Calculated properties

## NbO (P$\bar{6}$2m)
PBE results
ΔH$_f$: -1.59 eV/atom
lab value: NbO (Pm-3m): formation enthalpy = -419.7 kJ/mol (298 K)

## BiOsTcO$_6$ (P$\bar{3}$1c)
r2SCAN results
ΔH$_f$: -1.34 eV/atom

## MnFeCoB (F$\bar{4}$3m)
r2SCAN results
ΔH$_f$: 0.19 eV/atom

## ScRhO$_3$ (R$\bar{3}$), no spin
r2SCAN results
ΔH$_f$: -2.31 eV/atom

## CsCo$_2$As$_2$ (I4/mmm)
r2SCAN results
ΔH$_f$: -0.37 eV/atom

## Ti6O2S (P63/mmc), no spin
PBE results
ΔH$_f$: -1.49 eV/atom

## AgCrSe$_2$ (R3m)
r²SCAN+rVV10 results
ΔH$_f$: -0.57 eV/atom

## LiCa$_2$Ga (Fm$\bar{3}$m)
r2SCAN results
ΔH$_f$: -0.31 eV/atom

## LiCuAl2S4 (Pc)
PBE results
ΔH$_f$: -1.05 eV/atom

## LaMnAl (P4/nmm)
r2SCAN results
ΔH$_f$: -0.28 eV/atom

## Sc$_4$Ru$_7$As$_6$ (Im$\bar{3}$m)
r2SCAN results
ΔH$_f$: -0.86 eV/atom

## Tl3MnFeTe4 (P1)
r2SCAN results
ΔH$_f$: -0.33 eV/atom

## LuZnGa (P6$_3$mc)
r2SCAN results
ΔH$_f$: -0.62 eV/atom

## AgScSe$_2$ (R3m)
r²SCAN+D4 results
ΔH$_f$: -1.27 eV/atom

## EuCdPH (R$\bar{3}$m)
r2SCAN results
ΔH$_f$: -0.70 eV/atom

## Cs$_2$CdO$_2$ (I4/mmm)
PBE results
ΔH$_f$: -1.08 eV/atom

## BaSiOTe2 (P212121)
HSE06+D3 results
ΔH$_f$: -1.76 eV/atom

## La$_4$O$_4$TeSe$_2$ (Amm2)
r2SCAN results
ΔH$_f$: -3.06 eV/atom

## TlCuCoWO$_6$ (P$\bar{1}$)
r²SCAN+U results
ΔH$_f$: -1.45 eV/atom

## Li$_4$Rh$_3$Ge (Pmn2$_1$)
r2SCAN results
ΔH$_f$: -0.28 eV/atom

## Co2ZrTa2Te4 (P-3m1)
r²SCAN+rVV10 results
ΔH$_f$: -0.55 eV/atom

## Ba3In2O6 (I4/mmm)
r2SCAN results
ΔH$_f$: -2.41 eV/atom

## Fe(OH)F (Pnma)
r²SCAN+U results
ΔH$_f$: -1.75 eV/atom

## CoAsS (Pca2$_1$)
r2SCAN results
ΔH$_f$: -0.47 eV/atom